Calculated properties

formula  symmetry  functional  modulus of rigidity (G) [GPa]  Young's modulus [GPa]
Eu2OsH5  I4mm  DFT (r2SCAN)  34  85